Calculated properties

| Compound | Method | Energy from the start [eV] |
|---|---|---|
| Si: silicon with 1 Sb added and 3 Si removed, in charge state +1, structure 5584c5 | PBEsol | 0.00 |
| HfO2: the (−111) surface of monoclinic HfO2 with 3 F and 3 H added, structure bc4e15 | PBEsol | -1.24 |